DFT results

Within GW (G0W0 from PBEsol), LiCdP in #216 (at the lattice parameters of LiZnP) is found to have a computed band gap E_g of 1.55 eV. As measured, unstrained LiCdP (half-Heusler, F-43m) has a band gap of 1.3 eV.